Simulation summary

Task: estimate the DFT-r2SCAN result for Ba₃RuS₆ (R3̄c).
Answer: electronic DOS in a window of about ±0.4 eV centered on the Fermi energy 0.853 states/eV per atom

Task: estimate the DFT-r2SCAN result for Zr₂TiPt₄Si₄ (Immm) (uniaxial [010] strain of +2.4%, laterally clamped).
Answer: electronic DOS in a window of about ±0.4 eV centered on the Fermi energy 0.351 states/eV per atom, energy difference ΔE with respect to the unstrained lattice 8.630 meV/atom and applied uniaxial stress (σ > 0 for tension) 7.023 GPa

Task: estimate the r2SCAN+rVV10 result for MgCoNi₃O₈ (R3̄m) ((112̄0)-plane biaxial strain: +1.5%).
Answer: electronic DOS in a window of about ±0.4 eV centered on the Fermi energy 0.646 states/eV per atom, energy difference ΔE with respect to the unstrained lattice 3.327 meV/atom and half-trace of the in-plane stress tensor (compression negative) 3.526 GPa

Q: What does DFT-HSE06 give for Cu3AsS4 (Pc)?
A: The electronic DOS in a window of about ±0.4 eV centered on the Fermi energy is 0.440 states/eV per atom.

Task: estimate the DFT-HSE06 result for Ba₃WN₃ (Cmcm).
Answer: electronic DOS in a window of about ±0.4 eV centered on the Fermi energy 0.271 states/eV per atom

Task: estimate the DFT-PBEsol result for IrCo2PdGa4 (C2/m) (R-3m order).
Answer: electronic DOS in a window of about ±0.4 eV centered on the Fermi energy 0.518 states/eV per atom, spin polarization P close to the Fermi level -5.26 % and maximum site-projected spin moment 0.681 Bohr magnetons

Task: estimate the DFT-HSE06 result for Fe₂Rh₈Zn₂SnPb₃ (I4/mmm) (under uniaxial strain of -0.8% in the [001] direction) (remark: doubtful: the run may have ended in a false, metastable or unconverged electronic or spin state).
Answer: electronic DOS in a window of about ±0.4 eV centered on the Fermi energy 0.316 states/eV per atom, spin polarization P close to the Fermi level -34.45 % and maximum site-projected spin moment 3.656 Bohr magnetons

Task: estimate the BLYP result for Co₅CuTi₆ (Cmmm).
Answer: electronic DOS in a window of about ±0.4 eV centered on the Fermi energy 1.148 states/eV per atom, spin polarization P close to the Fermi level 9.07 % and maximum site-projected spin moment 0.694 Bohr magnetons

Q: What does r2SCAN+rVV10 give for NbCu₂CoAl₂ (Pmma)?
A: The electronic DOS in a window of about ±0.4 eV centered on the Fermi energy is 0.528 states/eV per atom.

Task: estimate the r2SCAN+rVV10 result for NbMoTi₄Si₂C₈ (Pm).
Answer: electronic DOS in a window of about ±0.4 eV centered on the Fermi energy 0.335 states/eV per atom

Task: estimate the DFT-r2SCAN result for NbRu₂Al (Fm3̄m).
Answer: electronic DOS in a window of about ±0.4 eV centered on the Fermi energy 0.074 states/eV per atom

Q: What does DFT-r2SCAN give for Ca₂LuPt₇P₃ (I4̄m2)?
A: The electronic DOS in a window of about ±0.4 eV centered on the Fermi energy is 0.294 states/eV per atom.

Task: estimate the GFN1-xTB (tight binding) result for MoNbS₄ (Pmma).
Answer: electronic DOS in a window of about ±0.4 eV centered on the Fermi energy 0.643 states/eV per atom and highest Γ-point phonon frequency of the simulation cell 370.2 cm^-1

Q: What does DFT-r2SCAN give for Cd3Y4Fe2 (P2/m) (no spin)?
A: The electronic DOS in a window of about ±0.4 eV centered on the Fermi energy is 0.878 states/eV per atom.

Q: What does DFT-r2SCAN give for Ni₂CuAuSe₈ (C2/m)?
A: The electronic DOS in a window of about ±0.4 eV centered on the Fermi energy is 0.456 states/eV per atom.

Task: estimate the DFT (LDA) result for Y₃ZnGa₂ (I4/mmm) ((001)-plane biaxial strain: +3%).
Answer: electronic DOS in a window of about ±0.4 eV centered on the Fermi energy 0.665 states/eV per atom

Task: estimate the DFT-r2SCAN result for CoAg₆Al (P4/mmm) (remark: not the ground state; doubtful).
Answer: electronic DOS in a window of about ±0.4 eV centered on the Fermi energy 0.304 states/eV per atom

Q: What does BLYP give for HfCoSi (Pnma) ((001)-plane biaxial strain: -1.2%)?
A: The electronic DOS in a window of about ±0.4 eV centered on the Fermi energy is 0.680 states/eV per atom.

Q: What does DFT-r2SCAN give for Sc₂Fe₁₇ (R3̄m) (at the lattice parameters of Y₂Fe₁₇)?
A: The electronic DOS in a window of about ±0.4 eV centered on the Fermi energy is 0.572 states/eV per atom, the spin polarization P close to the Fermi level is -42.81 % and the maximum site-projected spin moment is 2.770 Bohr magnetons.

Q: What does DFT (LDA) give for Ga₅Al₃N₇As (P3m1)?
A: The electronic DOS in a window of about ±0.4 eV centered on the Fermi energy is 0.088 states/eV per atom.

Task: estimate the DFT-r2SCAN result for SrAuIn (Pnma) ((001)-plane biaxial strain: +0.75%).
Answer: electronic DOS in a window of about ±0.4 eV centered on the Fermi energy 0.471 states/eV per atom, energy difference ΔE with respect to the unstrained lattice 0.520 meV/atom and half-trace of the in-plane stress tensor (compression negative) 0.405 GPa

Task: estimate the DFT-HSE06 result for ordered Cs₀.₅Rb₀.₅F₂ (Cmmm).
Answer: electronic DOS in a window of about ±0.4 eV centered on the Fermi energy 0.644 states/eV per atom

Q: What does DFT-r2SCAN give for Rh₄AuMg₃ (I4₁/amd)?
A: The electronic DOS in a window of about ±0.4 eV centered on the Fermi energy is 0.807 states/eV per atom.

Q: What does DFT-PBEsol give for Mn₂NiPdAl₄ (Pmmm)?
A: The electronic DOS in a window of about ±0.4 eV centered on the Fermi energy is 0.527 states/eV per atom, the spin polarization P close to the Fermi level is -32.19 % and the maximum site-projected spin moment is 2.103 Bohr magnetons.